DFT results

crystal, symmetry, functional, average net Bader charge per Cu atom [e], average net Bader charge per Rh atom [e], average net Bader charge per V atom [e], average net Bader charge per S atom [e]
CuRhVS4, "Imma, orthorhombic", r²SCAN, 0.62, 0.61, 1.57, -0.70